Simulation summary

[r2SCAN+rVV10] Cu(001) on Hf-ended SrHfO3(101) (orthorhombic perovskite structure) (remark: this method failed a lab check: a work of adhesion's change between two substrates): work of separation = 1.37 J/m², work of adhesion (at most twice the metal's surface energy) = 1.37 J/m², contact angle = 109 degrees
[r2SCAN+rVV10 with HSE06 band edges] F-43m GaN(110) on F-43m GaAs(110): valence offset (film less substrate) = -1.76 eV, conduction offset (film less substrate) = -0.0629 eV [experiment: the interface of GaAs with GaN (cubic): conduction band offset 0.9 eV (GaN's edge is the higher, film, approximate, from thermionic fit to SIS diode data, temperature-dependent I-V); the interface of GaN with GaAs (cubic): valence band offset 1.84 eV (in size)]
[r2SCAN+rVV10] Pm-3m Ca3PN(100) on P4/nmm BaHCl(001): work of separation = 0.575 J/m², shortest distance across = 2.67 Å, interface dipole = -0.453 eV
[r2SCAN+rVV10] Cmc21 WP2(021) on P42/mnm MgH2(110) (remark: this method failed a lab check: work of separation): work of separation = 0.762 J/m²
[r2SCAN+rVV10] Ge₂Sb₂Te₅(0001) (P3̄m1) with a GaGeTe(0001) (R3̄m) overlayer: work of separation = 0.283 J/m², shortest distance across = 4.02 Å, interface dipole = -0.00680 eV
[r2SCAN+rVV10 with HSE06 band edges] Ta₂C(011̄1) (P3̄m1) on a BeTe(110) (F4̄3m) substrate (remark: this method failed a lab check: a barrier's change between two metals on one substrate): electron barrier = 1.15 eV, hole barrier = 1.23 eV
[r2SCAN with HSE06 band edges] TiB₂ on a Si(001) substrate (remark: this method failed a lab check: a barrier's change between two nitrides or other such compounds on Si or Ge): electron barrier = 0.381 eV, hole barrier = 0.738 eV
[r2SCAN+rVV10 with HSE06 band edges] KNdS₂(101̄1) (R3̄m)/Si(110) (Fd3̄m) interface, lattice match 3 (remark: 4f levels left out): valence offset (film less substrate) = -1.76 eV, conduction offset (film less substrate) = 0.200 eV
[r2SCAN] Ag with Cl in solid solution (550 K): free energy of segregation to grain boundaries = -0.489 eV, segregation energy at the deepest site = -0.677 eV, volume added per dissolved atom = 6.50 Å³
[r2SCAN+rVV10 with HSE06 band edges] Fm-3m GeTe(110) on Ama2 Sr2GeSe4(100), fit 2: valence offset (film less substrate) = 1.80 eV, conduction offset (film less substrate) = -0.547 eV
[r2SCAN+rVV10 with HSE06 band edges] Cu₂SiS₃(010) (Cc)/Cu₂O(110) (Pn3̄m) interface: valence offset (film less substrate) = -0.0113 eV, conduction offset (film less substrate) = 0.543 eV
[r2SCAN+rVV10] Pnma LaLuO3(100) on R-3 CaSnO3(10-14): work of separation = 2.08 J/m², shortest distance across = 2.07 Å, interface dipole = -0.653 eV
[r2SCAN+rVV10 with HSE06 band edges] BN(110) (F4̄3m)/AlP(110) (F4̄3m) interface: valence offset (film less substrate) = -1.57 eV, conduction offset (film less substrate) = 1.95 eV
[r2SCAN+rVV10] Sr(101̄0) (P6₃/mmc) with a MnPt(110) (P4/mmm) overlayer: work of separation = 2.23 J/m², shortest distance across = 3.04 Å, contact potential = 1.85 eV
[r2SCAN+rVV10] Fm-3m TbN(100) on P42/mnm MnF2(100): work of separation = 0.610 J/m², shortest distance across = 2.37 Å, interface dipole = -0.899 eV
[r2SCAN+rVV10] Tl₂PtCl₆(111) (Fm3̄m) with a K₂Te(111) (Fm3̄m) overlayer: work of separation = 0.330 J/m², shortest distance across = 3.13 Å, interface dipole = -1.59 eV
[r2SCAN+rVV10 with HSE06 band edges] YF₃(010) with a W(110) overlayer: electron barrier = 3.61 eV
[HSE06 with r2SCAN's spin-orbit shift] SnSb₂Te₄/SnS₂ van der Waals heterostructure (remark: unreliable, as it has next to no gap): calculated lower sheet's gap = 2.46 eV, calculated upper sheet's gap = 0.585 eV
[r2SCAN+rVV10 with HSE06 band edges] I-42d CuInSe2(110) on C2/m As2Te3(201): valence offset (film less substrate) = 0.0676 eV, conduction offset (film less substrate) = 0.144 eV
[r2SCAN] hcp yttrium in #194: magnetic moment = 0.69 μB/atom
[r2SCAN+rVV10] BaSnO₃(100) (Pm3̄m) with a TlErS₂(0001) (R3̄m) overlayer: work of separation = 0.346 J/m², shortest distance across = 2.91 Å, interface dipole = -0.00111 eV
[r2SCAN+rVV10] Lu₂O₃(110) (Ia3̄) with a ScTaO₄(110) (P2/c) overlayer: work of separation = 2.82 J/m², shortest distance across = 1.98 Å, interface dipole = 1.74 eV
[r2SCAN+rVV10 with HSE06 band edges] WSeTe/MoSeS van der Waals heterostructure: electron barrier from the lower sheet into the upper = 1.08 eV
[r2SCAN+rVV10] Ba₂MgWO₆(100) (Fm3̄m) with a Ge(100) (Fd3̄m) overlayer: work of separation = 1.33 J/m², shortest distance across = 1.85 Å, interface dipole = 3.02 eV